Q: What does hybrid DFT (HSE06) give for W on Mo's site in free-standing monolayer 2H-MoSe2?
A: The stable defect charge q (EF = midgap) is 0.00 e and the only stable charge state is 0.00 e.

Task: estimate the rev-vdW-DF2 result for Fe on Mo's site beside a vacancy of S in free-standing monolayer 2H-MoS2.
Answer: stable defect charge q (EF = midgap) 0.00 e

Task: estimate the dielectric-dependent range-separated hybrid r2SCAN result for Cl on Se's site in free-standing monolayer 2H-WSe2.
Answer: stable defect charge q (EF = midgap) 1 e, maximum stable charge state 1 e and lowest thermodynamically stable charge state -1 e

Q: What does rev-vdW-DF2 give for Bi atom adsorbed on the surface of a freestanding 1T-ZrSe2 monolayer?
A: The stable defect charge q (EF = midgap) is 1 e.

Task: estimate the hybrid DFT (HSE06) result for interstitial hafnium within the layer of free-standing single-layer 1T-HfS2 (remark: a further charge may be stable).
Answer: stable defect charge q (EF = midgap) 2 e, maximum stable charge state 2 e and lowest thermodynamically stable charge state 0.00 e

Task: estimate the rev-vdW-DF2 result for Hf-substitutional Re in freestanding ML 1T-HfSe2.
Answer: stable defect charge q (EF = midgap) 0.00 e

Task: estimate the r2SCAN+rVV10 result for an adatom of Cl on free-standing monolayer SnS (puckered).
Answer: stable defect charge q (EF = midgap) -1 e

Task: estimate the rev-vdW-DF2 result for free-standing puckered GeSe ML with Ge at one Se site.
Answer: stable defect charge q (EF = midgap) 0.00 e

Q: What does dielectric-dependent range-separated hybrid r2SCAN give for an adatom of Mo on the S face on free-standing monolayer MoSSe (Janus 2H) (remark: a charge is only barely stable)?
A: The stable defect charge q (EF = midgap) is 1 e, the maximum stable charge state is 1 e and the lowest thermodynamically stable charge state is -1 e.

Q: What does rev-vdW-DF2 give for Mo on an outer site of N in free-standing monolayer MoSi2N4?
A: The stable defect charge q (EF = midgap) is 0.00 e.

Q: What does rev-vdW-DF2 give for S-substitutional Cl in freestanding ML 1T-ZrS2?
A: The stable defect charge q (EF = midgap) is 1 e.

Q: What does rev-vdW-DF2 give for F on Se's site in free-standing monolayer PdSe2 (pentagonal)?
A: The stable defect charge q (EF = midgap) is 0.00 e.

Q: What does rev-vdW-DF2 give for K_ad on free-standing ML phosphorene?
A: The stable defect charge q (EF = midgap) is 1 e.

Q: What does hybrid DFT (HSE06) give for an adatom of P on free-standing monolayer 2H-MoTe2?
A: The stable defect charge q (EF = midgap) is 0.00 e, the maximum stable charge state is 1 e and the lowest thermodynamically stable charge state is -1 e.

Task: estimate the rev-vdW-DF2 result for an adatom of K on free-standing monolayer h-BN (remark: a further charge may be stable).
Answer: stable defect charge q (EF = midgap) 1 e

Task: estimate the hybrid DFT (HSE06) result for substitutional Ag on the S site in freestanding 2H-WS2 monolayer.
Answer: stable defect charge q (EF = midgap) 0.00 e, maximum stable charge state 1 e and lowest thermodynamically stable charge state -1 e

Q: What does hybrid DFT (HSE06) give for Mg substituting for Ga in free-standing monolayer GaS?
A: The stable defect charge q (EF = midgap) is -1 e, the maximum stable charge state is 1 e and the lowest thermodynamically stable charge state is -1 e.

Task: estimate the r2SCAN+rVV10 result for tungsten substituting for selenium in a free-standing 2H Janus WSSe single layer.
Answer: stable defect charge q (EF = midgap) 0.00 e

Task: estimate the rev-vdW-DF2 result for C substituting for Cl in an isolated β-ZrNCl monolayer (remark: a further charge may be stable).
Answer: stable defect charge q (EF = midgap) 1 e

Task: estimate the r2SCAN+rVV10 result for N_S(inner) in freestanding 1L TiS3.
Answer: stable defect charge q (EF = midgap) 0.00 e

Task: estimate the hybrid DFT (HSE06) result for Bi substituting for O in free-standing monolayer BiOCl (remark: a further charge may be stable).
Answer: stable defect charge q (EF = midgap) 1 e, maximum stable charge state 1 e and lowest thermodynamically stable charge state -1 e

Q: What does rev-vdW-DF2 give for Ag substituting for In in free-standing monolayer InSe?
A: The stable defect charge q (EF = midgap) is 0.00 e.

Task: estimate the r2SCAN+rVV10 result for Pt-substitutional Nb in freestanding ML 1T-PtSe2.
Answer: stable defect charge q (EF = midgap) 0.00 e

Q: What does dielectric-dependent range-separated hybrid r2SCAN give for Pt-substitutional Pd in freestanding ML 1T-PtS2?
A: The stable defect charge q (EF = midgap) is 0.00 e, the maximum stable charge state is 0.00 e and the lowest thermodynamically stable charge state is -1 e.